At the r²SCAN level, monoclinic Ba3Cu4As4 (C2/m) shows a perceptual lightness L* of 71, an a* coordinate in CIELAB color space of 0.00, a yellowness (b*) of 5 and a CIELAB chroma of 5. At the r²SCAN level, orthorhombic La5IrAu2 (Pbam) shows a perceptual lightness L* of 82, an a* coordinate in CIELAB color space of -4, a yellowness (b*) of 18 and a CIELAB chroma of 18. At the r²SCAN level, YbAg2 (I4/mmm) shows a perceptual lightness L* of 79, an a* coordinate in CIELAB color space of 8, a yellowness (b*) of 8 and a CIELAB chroma of 12. At the r²SCAN level, cubic MnPtCuZn (F-43m) shows a perceptual lightness L* of 80, an a* coordinate in CIELAB color space of 0.00, a yellowness (b*) of -2 and a CIELAB chroma of 2.